First-principles data

Calculations on Al4 As1 P1 Se3 in P-6m2 with MACE-MPA-0 (machine-learned potential) yield a formation energy of -0.2 eV per atom.
Calculations on In3 Li1 O2 in R-3m with SevenNet-l3i5 (machine-learned potential) (remark: doubtful: it relaxed to a cell whose proportions differ from the given one's by over 8%) yield an elastic constant C11 of 47.65 GPa, an elastic constant C12 of 60.91 GPa, an elastic constant C13 of 19.16 GPa, an elastic constant C33 of 34.50 GPa and an elastic constant C44 of 3.19 GPa.
Calculations on tausonite (strontium titanium trioxide) (using the CaTiO₃ cell parameters) with GGA-PBE yield a mean distance to the nearest neighbour of 2.104 Å and a mean distance from the Sr site to its 12 nearest neighbours of 2.748 Å.
With r²SCAN, we obtain for Nb1 Se4 W1 in P-6m2 ((0001) biaxial strain, ε_∥ = +3.6%, ε_⊥ = 0) a density of states within about 0.2 eV of the Fermi level of 0.474 states/eV per atom.
With GGA-PBE, we obtain for Al1 C3 Ta1 Zr1 in C2/c a volume of 11 Å³ per atom.
Calculations on Mo1 N7 W6 in Cm with GGA-PBE yield a theoretical band gap of 0.0 eV.
With GGA-PBE, we obtain for B2 VRu ((001) biaxial strain, ε_∥ = +2%, ε_⊥ = 0) a theoretical band gap of 0.0 eV. When unstrained VRu (CsCl type, Pm-3m) is measured, the band gap is 0 eV (a metal, no gap).
With GGA-PBE, we obtain for ordered ZnS₀.₅Se₀.₅ in P-4m2 an elastic constant C33 of 88.35 GPa, an elastic constant C44 of 40.93 GPa, a Poisson's ratio (Hill average) of 0.295, a longitudinal speed of sound in a polycrystal of 4.740 km/s, a transverse speed of sound in a polycrystal of 2.555 km/s and an elastic Debye temperature of 304.0 K.